Simulation summary

HSE06 gives an O atom (bonded to 3 Hf at 2.04 to 2.07 Å; 2.6 Å from the defect's centre; 3.6 Å into the amorphous HfO2 from the interface) at an O vacancy (charge 0; 5.3 Å into the amorphous HfO2 from the interface) in a stack of HfO2 on Si(001) (remark: one small model of the interface) an IAO partial charge on O in the ground state of -0.73 e.